First-principles data

ZnF2(110) with one added ZnF2 unit, ligand transfer F* + Sn(acac)2 → acac* + SnF(acac), which hands acac to the added Zn atom (originally bonded to 5 F), 1.65 nm² slab cell | r²SCAN+rVV10 | length of the new O-Zn bond in the product: 1.90 Å